Simulation summary

According to r2SCAN meta-GGA, the Zr₂V₃Si₄ (100) surface [#14] has a surface energy of 2.09 J m⁻².